r²SCAN gives Hf₃Nb₂Si₃ (space group P6₃/mcm, No. 193) a theoretical band gap of 0.0 eV. GW (G0W0 from r2SCAN) gives ordered Ge₀.₅Si₀.₅H (space group P2₁3, No. 198) (start: r²SCAN) a theoretical band gap of 4.2 eV. HSE predicts that NaTlS₂ (space group P6₃/mmc, No. 194) has a theoretical band gap of 1.4 eV. DD-RSH-CAM with spin-orbit coupling gives Mg4CdS5 (space group I-4) a theoretical band gap of 5.0 eV. PBE0 predicts that LiHfON (space group I41md) has a theoretical band gap of 4.5 eV. HSE gives MgIn₂S₄ (space group R3̄m, No. 166) a theoretical band gap of 2.0 eV. HSE predicts that Lu₅Ag₃F₁₈ (space group P6̄, No. 174) has a theoretical band gap of 4.9 eV. r²SCAN predicts that Li₅Ga₄ (space group P3̄m1, No. 164) has a theoretical band gap of 0.0 eV.